Calculated properties

We ran RPBE on Ta self-diffusion along the Σ7 (321)[-111] symmetric tilt grain boundary in bcc Ta (remark: the same calculation in r2SCAN missed its lab check) and found that its vacancy formation energy of Ta is 1.38 eV.